## GeSe$_{2}$ in the amorphous state, one HF molecule
r2SCAN+rVV10 results
remark: not checked against measurements; a learned potential made the glass; in some cells a lower path may be missing, or what the saddle joins is unconfirmed, or the top is approximate, as no saddle converged
gas permeation barrier, taken as the maximum insertion energy along the easiest path through the glass with respect to the free gas (median of 5 supercells): -0.02 eV
permeation barrier including zero-point energy, from the gas phase to the top of the easiest path through the glass (median over 5 cells): 0.02 eV
median diffusion barrier over 5 cells (highest point on the lowest-barrier path through the glass, relative to the lowest-energy site): 0.44 eV
E$_{diff}$ incl. ZPE (top of easiest path through the glass vs. lowest site, median of 5 cells): 0.44 eV

## borosilicate glass with four B to 15 Si (modelled as Si30B8O72), one N2 molecule, at one cell's bottleneck, in a ring of 8 Si, 2 B and 10 O atoms, centred 1.86 Å from the nearest atom of the undisturbed glass, closest contact N to O 2.54 Å
rev-vdW-DF2 on r2SCAN+rVV10 geometries results
remark: not checked against measurements; the glass is a bond-switching model
gas permeation barrier, taken as the maximum insertion energy along the easiest path through the glass with respect to the free gas: 1.25 eV
migration barrier from the lowest-energy site to the highest saddle point on the most favorable path through the glass: 1.52 eV

## ZrSiO$_{4}$ in the amorphous state, one Kr atom, at one cell's bottleneck, in a ring of 5 Zr, 4 Si and 9 O atoms, centred 1.84 Å from the nearest atom of the undisturbed glass, closest contact Kr to O 2.63 Å
r2SCAN+rVV10 results
remark: not checked against measurements; a learned potential made the glass; bonds of the glass change
gas permeation barrier, taken as the maximum insertion energy along the easiest path through the glass with respect to the free gas: 2.15 eV
migration barrier from the lowest-energy site to the highest saddle point on the most favorable path through the glass: 1.64 eV
ΔE$_{ZPE}$ for the barrier to permeation: 0.02 eV

## GeO$_{2}$ in the amorphous state, one He atom, at one cell's bottleneck, in a ring of 7 Ge and 7 O atoms, centred 2.27 Å from the nearest atom of the undisturbed glass, closest contact He to O 2.55 Å
r2SCAN on r2SCAN+rVV10 geometries results
remark: not checked against measurements; a learned potential made the glass
gas permeation barrier, taken as the maximum insertion energy along the easiest path through the glass with respect to the free gas: 0.16 eV
migration barrier from the lowest-energy site to the highest saddle point on the most favorable path through the glass: 0.16 eV

## HfAl$_{2}$O$_{5}$ in the amorphous state, one Ar atom, at one cell's bottleneck, in a ring of 4 Al, 1 Hf and 5 O atoms, centred 1.89 Å from the nearest atom of the undisturbed glass, closest contact Ar to Al 2.35 Å
PBE0-D3(BJ) on r2SCAN+rVV10 geometries results
remark: not checked against measurements; a learned potential made the glass; bonds of the glass change; one of the path's saddles is unconfirmed, so the barrier may be too low
gas permeation barrier, taken as the maximum insertion energy along the easiest path through the glass with respect to the free gas: 4.88 eV
migration barrier from the lowest-energy site to the highest saddle point on the most favorable path through the glass: 3.77 eV

## a-SiO_x with x = 1.75 (simulation cell: Si$_{40}$O$_{70}$), one NH3 molecule, at one cell's bottleneck, in a ring of 7 Si and 6 O atoms, centred 2.39 Å from the nearest atom of the undisturbed glass, closest contact H to O 2.02 Å
r2SCAN+rVV10 results
remark: not checked against measurements; the glass is a bond-switching model
gas permeation barrier, taken as the maximum insertion energy along the easiest path through the glass with respect to the free gas: 0.29 eV
migration barrier from the lowest-energy site to the highest saddle point on the most favorable path through the glass: 1.00 eV
ΔE$_{ZPE}$ for the barrier to permeation: 0.10 eV

## non-crystalline SiO$_{2}$ of normal mass density from a bond-switching simulation, one Xe atom, at one cell's bottleneck, in a ring of 7 Si and 7 O atoms, centred 2.25 Å from the nearest atom of the undisturbed glass, closest contact Xe to O 2.77 Å
r2SCAN on r2SCAN+rVV10 geometries results
remark: not checked against measurements; the glass is a bond-switching model
gas permeation barrier, taken as the maximum insertion energy along the easiest path through the glass with respect to the free gas: 2.92 eV
migration barrier from the lowest-energy site to the highest saddle point on the most favorable path through the glass: 2.50 eV

## Y$_{2}$Si$_{2}$O$_{7}$ in the amorphous state, one He atom, at one cell's bottleneck, in a ring of 2 Y, 2 Si and 4 O atoms, centred 1.67 Å from the nearest atom of the undisturbed glass, closest contact He to O 2.11 Å
r2SCAN+rVV10 results
remark: not checked against measurements; a learned potential made the glass
gas permeation barrier, taken as the maximum insertion energy along the easiest path through the glass with respect to the free gas: 1.32 eV
migration barrier from the lowest-energy site to the highest saddle point on the most favorable path through the glass: 1.30 eV
ΔE$_{ZPE}$ for the barrier to permeation: 0.08 eV

## amorphous Na2Si2O5, one H2 molecule, at one cell's bottleneck, in a ring of 2 Na, 3 Si and 5 O atoms, centred 1.74 Å from the nearest atom of the undisturbed glass, closest contact H to O 2.01 Å
r2SCAN+rVV10 results
remark: not checked against measurements; a learned potential made the glass; bonds of the glass change
gas permeation barrier, taken as the maximum insertion energy along the easiest path through the glass with respect to the free gas: 0.61 eV
migration barrier from the lowest-energy site to the highest saddle point on the most favorable path through the glass: 0.74 eV
ΔE$_{ZPE}$ for the barrier to permeation: 0.15 eV

## fluorosilicate glass (SiOF) with 7% F (modelled as Si36F8O68), one HCl molecule, at one cell's bottleneck, in a ring of 10 Si and 10 O atoms, centred 1.74 Å from the nearest atom of the undisturbed glass, closest contact H to O 1.82 Å
PBE0-D3(BJ) on r2SCAN+rVV10 geometries results
remark: not checked against measurements; the glass is a bond-switching model
gas permeation barrier, taken as the maximum insertion energy along the easiest path through the glass with respect to the free gas: 1.06 eV
migration barrier from the lowest-energy site to the highest saddle point on the most favorable path through the glass: 1.43 eV

## Ga$_{2}$O$_{3}$ in the amorphous state, one Ar atom, at one cell's bottleneck, in a ring of 5 Ga and 5 O atoms, centred 1.69 Å from the nearest atom of the undisturbed glass, closest contact Ar to O 2.38 Å
r2SCAN+rVV10 results
remark: not checked against measurements; a learned potential made the glass; bonds of the glass change
gas permeation barrier, taken as the maximum insertion energy along the easiest path through the glass with respect to the free gas: 3.99 eV
migration barrier from the lowest-energy site to the highest saddle point on the most favorable path through the glass: 3.22 eV
ΔE$_{ZPE}$ for the barrier to permeation: 0.04 eV

## methyl-terminated OSG (SiCOH) with Me/Si ≈ 0.67 (Si$_{27}$C$_{18}$O$_{45}$H$_{54}$ cell), one H2O molecule, at one cell's bottleneck, in a ring of 12 Si and 12 O atoms, centred 2.22 Å from the nearest atom of the undisturbed glass, closest contact H to H 1.95 Å
PBE0-D3(BJ) on r2SCAN+rVV10 geometries results
remark: not checked against measurements; the glass is a bond-switching model; a lower path may be missing
gas permeation barrier, taken as the maximum insertion energy along the easiest path through the glass with respect to the free gas: 0.17 eV
migration barrier from the lowest-energy site to the highest saddle point on the most favorable path through the glass: 0.59 eV

## TiSi$_{2}$O$_{6}$ in the amorphous state, one triplet O2 molecule, at one cell's bottleneck, in a ring of 3 Ti, 4 Si and 7 O atoms, centred 1.98 Å from the nearest atom of the undisturbed glass, closest contact O to O 2.39 Å
r2SCAN on r2SCAN+rVV10 geometries results
remark: not checked against measurements; a learned potential made the glass; the search can miss sites where the gas takes an electron or reacts
gas permeation barrier, taken as the maximum insertion energy along the easiest path through the glass with respect to the free gas: 0.76 eV
migration barrier from the lowest-energy site to the highest saddle point on the most favorable path through the glass: 0.89 eV

## MgSiO$_{3}$ in the amorphous state, one H2O molecule
rev-vdW-DF2 on r2SCAN+rVV10 geometries results
remark: not checked against measurements; a learned potential made the glass; for the intact gas, which may also react with the glass; in some cells a lower path may be missing, or one of the path's saddles is unconfirmed, so the barrier may be too low, or the gas reacts beyond the saddle, or the top is approximate, as no saddle converged
gas permeation barrier, taken as the maximum insertion energy along the easiest path through the glass with respect to the free gas (median of 5 supercells): 1.42 eV
median diffusion barrier over 5 cells (highest point on the lowest-barrier path through the glass, relative to the lowest-energy site): 2.14 eV